1. GaPd2Pt (P4/mbm): r²SCAN states at the Fermi level 0.63 per eV per atom
2. Na3Pu3SbSe8 (R-3m): r2SCAN+rVV10 magnetisation 0.40 T, spin polarisation at Fermi level 100 %
3. BiCsN (C2/m): HSE calculated band gap with spin-orbit coupling 0.00 eV
4. Fe3Sc2Si5 (P4/mnc): r²SCAN field gradient Vzz (Sc) 2.45 ×10²¹ V/m², field gradient's asymmetry (Sc) 0.48, quadrupole coupling size (Sc) 13.0 MHz, highest NQR line (Sc) 2.73 MHz
5. SnSb2Te3 (P-3m1): r2SCAN+rVV10 unscreened plasma energy of free electrons 2.88 eV, least unscreened plasma energy over polarisations 2.47 eV, lowest plasmon 16.05 eV, sunlight absorbed by an opaque piece 40 %, daylight through a 10 nm film 10 %, width of hyperbolic range 0.00 eV
6. AsPd2 (Amm2): r²SCAN unscreened plasma energy of free electrons 5.17 eV, least unscreened plasma energy over polarisations 4.34 eV, lowest plasmon 16.76 eV, plasmonic quality −ε1/ε2 at 633 nm 0.34, sunlight absorbed by an opaque piece 41 %, daylight through a 10 nm film 29 %
7. GeRu4V3 (R-3m), 99Ru nuclear gamma resonance (NGR) spectrum: r²SCAN mean isomer shift against Ru metal -0.17 mm/s
8. Br4Cl2NbRb2 (I4/mmm): r2SCAN+rVV10 shifted to the HSE06 gap refractive index at 589 nm (across c) 1.98, refractive index at 589 nm (along c) 1.99
9. Ga5Zn2 (R-3m): r²SCAN resistivity times mean free path along worst axis 8.03 ×10⁻¹⁶ Ω m²
10. AgHg2AlTe4 (I-42m): r2SCAN+rVV10 electron mass (in the ab plane) 0.064 m_e, electron mass (along c) 0.072 m_e
11. Pd4PtTi (C2/m): r²SCAN plasma frequency 4.58 eV, rms Fermi velocity 4.41 ×10⁵ m/s, resistivity times mean free path 11.4 ×10⁻¹⁶ Ω m², lowest plasma frequency 4.27 eV, highest plasma frequency 4.78 eV, resistivity times mean free path along best axis 10.6 ×10⁻¹⁶ Ω m²
12. Li3S4U (I4/mmm): HSE calculated band gap 2.11 eV
13. Cl18Cs2Nb6Pb (R-3): r2SCAN+rVV10 shifted to the HSE06 gap calculated onset above band gap 0.04 eV, onset of direct absorption at 10 per μm 1.63 eV, direct absorption at 589 nm 0.00 per μm, efficiency of an ideal solar cell 0.5 μm thick by direct absorption 15.7 %
14. As2CoSrV (I-4m2): r²SCAN reflectance (450 nm) 38 %, reflectance (550 nm) 37 %, reflectance (633 nm) 36 %, reflectance (650 nm) 36 %
15. ordered Mg0.5Zn0.5Ni2 (F-43m): r²SCAN formation energy -0.09 eV per atom
16. CaMnRhAs2 (I-4m2): r²SCAN resistivity times mean free path along worst axis 33.6 ×10⁻¹⁶ Ω m²
17. AgPd4Sc (C2/m): r²SCAN formation energy -0.53 eV per atom
18. Y3Co2Pt (P4/mmm): r²SCAN mean interband ε2 from 800 to 2500 nm 13
19. IrS2Se3Y6 (C2/m): r²SCAN band centre from the Fermi level (filled shells, S 3p) -5.41 eV
20. HfPd12Cu6 (R-3): r²SCAN states at Fermi level with spin-orbit coupling 0.41 per eV per atom
21. Cl6CsHgRh (P312): r2SCAN+rVV10 mean electron effective mass 7.70 electron masses
22. Sr2Rh4SnBi3 (P-4m2): r²SCAN elastic constant (C11) 121 GPa, elastic constant (C12) 57.8 GPa, elastic constant (C13) 81.7 GPa, elastic constant (C33) 123 GPa, elastic constant (C44) 25.0 GPa, elastic constant (C66) 19.5 GPa
23. HfPt7 (I4/mmm): r²SCAN reflectance (450 nm) 54 %, reflectance (550 nm) 68 %, reflectance (633 nm) 66 %, reflectance (650 nm) 65 %
24. C2CrGa2Nb3 (P3m1): r²SCAN nearest neighbours (Cr–C) 2.02 Å, nearest neighbours (Nb–C) 2.17 Å, nearest neighbours (Cr–Ga) 2.74 Å, nearest neighbours (Nb–Ga) 2.82 Å
25. AgAl2O6P (C2/c): r2SCAN shifted to the HSE06 gap refractive index at long wavelengths 1.66, electronic permittivity 2.75, refractive index at 589 nm 1.67, birefringence at long wavelengths 0.028, birefringence at 589 nm 0.029, Abbe number 66
26. LaZn9Al2 (I41/amd): r²SCAN absorption of a small sphere in water (400 to 700 nm) 8.7 μm²/μm³, absorption of a small sphere in water (700 to 1350 nm) 2.7 μm²/μm³
27. AlLa2Pt4Zn3 (P-4m2): r²SCAN permittivity at 633 nm (ε1) -6.4, permittivity at 633 nm (ε2) 13
28. ordered LiAgAuIn0.5Al0.5 (P-4m2): r²SCAN mean Bader charge (Li) 0.86 e, mean Bader charge (Ag) -0.49 e, mean Bader charge (Au) -1.39 e, mean Bader charge (In) 0.40 e, mean Bader charge (Al) 1.64 e
29. Ca3(BO3)2 (P-1): r²SCAN mean Bader basin volume (Ca) 11.7 Å³, mean Bader basin volume (B) 1.5 Å³, mean Bader basin volume (O) 14.9 Å³
30. HgC12N6H8Cl2 (P-1): r2SCAN+rVV10 bulk over shear modulus 2.63, longitudinal sound speed 2.90 km/s, transverse sound speed 1.46 km/s, mean sound speed 1.64 km/s, Debye temperature 216 K, minimum lattice thermal conductivity 0.64 W/(m K)
31. GeLi2Se4Th (P2/m): r2SCAN + spin-orbit coupling valence spin splitting 0.00 meV, valence spin splitting coefficient α 0.00 eV Å, conduction spin splitting 0.00 meV, conduction spin splitting coefficient α 0.00 eV Å
32. LiYCl4 (I41/a): r²SCAN field gradient Vzz (Li) 0.095 ×10²¹ V/m², field gradient's asymmetry (Li) 0.00, quadrupole coupling size (Li) 0.092 MHz, highest NQR line (Li) 0.046 MHz, field gradient Vzz (Y) 0.27 ×10²¹ V/m², field gradient's asymmetry (Y) 0.00